DFT results

## reactant complex of the gas-phase protolysis Rh(Me-amd)(CO)2 + HCOOH → Rh(HCOO)(CO)2 + HMe-amd, singlet; HMe-amd: N,N'-dimethylacetamidine, Me-amd: N,N'-dimethylacetamidinate
PW6B95-D3(BJ)//ωB97X-D3(BJ) results
remark: not checked against measurements
enthalpy at 298 K relative to the separated reactants: -42.3 kJ/mol

## AlN (aluminum nitride), Al-site Mo (Mo_{Al}), charge +3, no free-carrier scattering, averaged over directions
HSE06 (partly with r2SCAN force constants) + T-matrix and Boltzmann transport results
remark: the same calculation in r2SCAN missed its lab check on dopants that give free carriers; the defect's scattering is probably a little low; from a small supercell, whose images affect the defect strongly
lattice thermal conductivity at 300 K (1e17 defects/cm³): 339 W/(m K)
lattice thermal conductivity at 300 K (1e18 defects/cm³): 328 W/(m K)
lattice thermal conductivity at 300 K (1e19 defects/cm³): 261 W/(m K)
lattice thermal conductivity at 300 K (1e20 defects/cm³): 120 W/(m K)
lattice thermal conductivity at 300 K (1e21 defects/cm³): 38.7 W/(m K)

## GaAs (gallium arsenide), As-site vacancy (V_{As}), charge +2, spin 1/2, about C3v symmetry, nucleus: Ga with 3 As at 2.40 Å, 4.5 Å from the atom with the most spin
HSE06 hybrid DFT results
remark: this charge is never the stable one; the isotropic part lacks core polarization
isotropic ⁶⁹Ga hyperfine coupling a: 19.3 MHz
axial ⁶⁹Ga hyperfine coupling b (A∥ = a + 2b): 15.0 MHz

## SiGe [F-43m], primary Ge recoil, bonded to 4 Si, 144-atom cell at 0 K, kicked along [-0.08 -1 -0.75], 33° from pointing at a bonded neighbour, on a line that passes 0.6 Å from the Ge atom 3.9 Å ahead
r2SCAN molecular dynamics results
greatest kinetic energy of any other atom (after a recoil of 17.2 eV): 4.1 eV
greatest kinetic energy of any other atom (after a recoil of 20.6 eV): 4.8 eV
greatest kinetic energy of any other atom (after a recoil of 24.8 eV): 5.6 eV
greatest kinetic energy of any other atom (after a recoil of 29.7 eV): 6.4 eV
greatest kinetic energy of any other atom (after a recoil of 35.7 eV): 8.5 eV
greatest kinetic energy of any other atom (after a recoil of 42.8 eV): 11.5 eV

## adsorbed CCCCC on Rh(111)
rev-vdW-DF2 results
shortest bond from adsorbate C to surface Rh: 2.01 Å
longest C-C bond length within the adsorbate: 1.37 Å

## slab model of the orthorhombic Pca21 HfO2 (010) surface (free-standing, 6 cation layers), polar axis c, at -1.5% biaxial strain, bare
r2SCAN+rVV10 results
remark: not checked against measurements
surface energy (mean of both faces, relative to the equally strained crystal): 2.4 J/m2
energy relative to the bulk monoclinic (P21/c) phase without strain: 713.4 meV per cation
energy of the equally strained crystal that it was cut from relative to the bulk monoclinic (P21/c) phase without strain: 65.8 meV per cation
magnitude of the difference between its faces' vacuum levels: 0.00 eV

## amorphous In-Ga-Zn-O (In:Ga:Zn = 1:3:2), Zn atom (bonded to 4 O at 1.95 to 2.02 Å), defect-free, quenched sample 1
LAK on r2SCAN geometries results
remark: such values missed their lab check; a learned potential made the glass
quadrupole coupling C_Q of ⁶⁷Zn: 24.1 MHz

## Re(0001) substrate with a pseudomorphic Al coating
GGA-PBEsol results
remark: the same calculation in r2SCAN+rVV10 missed its lab check on wetting
energy per atom to add monolayer 1 from the unstrained bulk metal (negative if it wets): -0.94 eV
energy per atom to add monolayer 2 from the unstrained bulk metal: -0.11 eV
energy per atom to add monolayer 3 from the unstrained bulk metal: 0.07 eV
change in surface energy from the first monolayer, against the bulk metal: -2.30 J/m²
binding energy per atom of the first monolayer against free atoms (positive if bound): 4.75 eV
energy per atom to bury the first monolayer under the substrate's top layer: 0.87 eV